crystal & symmetry & method & RMS atomic displacement (H, a axis, 298 K) [Å] & RMS atomic displacement (H, b axis, 298 K) [Å] & square root of the c-axis mean-square displacement (MSD) of H at 298 K [Å] \\
\hline
Ba(OH)$_{2}$·H$_{2}$O & Pmc2$_{1}$ & r2SCAN+rVV10 & 0.183 & 0.176 & 0.189 \\